Simulation summary

Calculations on Ce-doped polar orthorhombic Hf0.5Zr0.5O2 (Pca2₁) with Ce on 6.25% of cation sites ((111) film at +3% biaxial strain, one quasi-random Hf15Zr15Ce2O64 cell, uniform polarization reversal with the polar and spacer layers swapping roles) with r2SCAN+rVV10 yield a mean travel of the anions relative to the cations of 0.479 Å and an effective charge of an anion over its travel of -1.93 e. Calculations on cubic CoSi (P213) (stoichiometric crystal) with r2SCAN + transition-state theory with r2SCAN vibrations (remark: this method missed its lab check on diffusion in compounds; a lower path may exist) yield a Arrhenius activation energy at 300 °C of the net-transport (not tracer) diffusivity of Si of 2.46 eV and an activation volume of the net-transport (not tracer) diffusivity of Si of 1.45 atomic volumes. Calculations on the reaction Ru(cod)(CO)* → Ru(CO)* + cod* on Ru(0001) (cod: 1,5-cyclooctadiene) with harmonic transition-state theory on RPBE//rev-vdW-DF2 (remark: the barrier may be too low, as DFT didn't follow the whole path; DFT didn't follow the whole path) yield a log10 of the forward rate constant in s⁻¹ (200 °C) of -7.3, a log10 of the forward rate constant in s⁻¹ (300 °C) of -3.8, a log10 of the forward rate constant in s⁻¹ (400 °C) of -1.3 and a log10 of the backward rate constant in s⁻¹ (300 °C, per site at unit coverages) of 4.0. Calculations on O_i diffusion in rocksalt TiC (Fm-3m) (path: the lowest for long-range travel) with DFT-PBEsol (remark: not checked against measurements) yield a lowest principal value of the saddle's elastic dipole less the ground state's orientation average (positive if it expands the crystal) of -0.3 eV, a middle principal value of the saddle's elastic dipole less the ground state's orientation average (positive if it expands the crystal) of 5.7 eV and a highest principal value of the saddle's elastic dipole less the ground state's orientation average (positive if it expands the crystal) of 5.7 eV. With r2SCAN+rVV10//PBE0-D3(BJ), we obtain for the gas-phase reaction Al(EtCp)(CH3)2 → Al(cyclo[C(CH2CH2)CHCHCHCH])(CH3) + CH4 (remark: the same calculation in ωB97M-V missed its lab check on main-group barriers) an activation enthalpy at 298 K (one step) of 186.4 kJ/mol. Calculations on Br⁻ formation from gaseous CBrI3 by electron-induced ion-pair dissociation, leaving CI3⁺ with ωB97M-V//ωB97X-D3(BJ) (remark: not checked against measurements) yield a thermochemical threshold energy at 0 K of 6.44 eV. With ωB97X-D3(BJ), we obtain for gaseous MoO2Cl2(SMe2)⁺ (doublet, rearranged, cation of: dichloro(dimethyl sulfide)dioxomolybdenum) a shortest Mo-O distance of 1.632 Å, a shortest Mo-Cl distance of 2.214 Å and a Mo-S distance of 3.195 Å. Calculations on gaseous MgFCl⁺ (doublet, cation of: chlorofluoromagnesium) with ωB97X-D3(BJ) yield a zero-point energy of 0.072 eV.